Q: What does r2SCAN+rVV10 give for R-3m KHoS2(0001) on P63/mmc MoTe2(0001)?
A: The work of separation is 0.212 J/m², the shortest distance across is 3.46 Å and the interface dipole is -1.86 eV.

Task: estimate the HSE06+SOC result for the GaAs–Al0.9375Ga0.0625As0.3125P0.6875 heterointerface, strained to GaAs (001).
Answer: electron barrier from the first layer into the second -0.192 eV, hole barrier from the first layer into the second 0.764 eV, theoretical first layer's gap 1.30 eV and theoretical second layer's gap 1.88 eV

Task: estimate the r2SCAN+rVV10 with HSE06 band edges result for the chalcopyrite CuBS2(103)/cubic InSb(100) interface.
Answer: valence offset (film less substrate) -1.33 eV and conduction offset (film less substrate) 1.32 eV

Task: estimate the r2SCAN+rVV10 with HSE06 band edges result for 1L-TiS3 supported on Ir(111) (remark: the sheet didn't stay whole; this method failed a lab check: a barrier's change between two contacts, against spectra).
Answer: electron barrier 0.168 eV and hole barrier 0.947 eV